With DFT-r2SCAN, we obtain for LaPtIn4Ga2 in P4/mmm (+1.5% biaxial strain in the (001) plane) a volume of 23.2 Å³ per atom.